We ran HSE06 on the point defect C_N in β-trisilicon tetranitride (2c (on the threefold axis) N site, charge +1, C relaxed off the site) and found that its closest C···N contact distance among N atoms adjacent to C or to its site before relaxation is 1.68 Å, its k_stretch(C–N) for the N closest to C among those adjacent to it or to its initial site is 2.7 eV/Å², its d(C–Si) for the 3 closest Si neighboring C or its starting site is 1.90 Å and its longitudinal force constant between C and each of the 3 nearest Si atoms neighboring it or its starting site is 10.7 eV/Å².